Simulation summary

## Pd2CuAg (R-3m, rhombohedral), (10-14) slab, sites: 1
RPA, on RPBE's structures results
remark: relaxed again to a volume 8% larger than its try's
ΔE_O* (RPA): 1.13 eV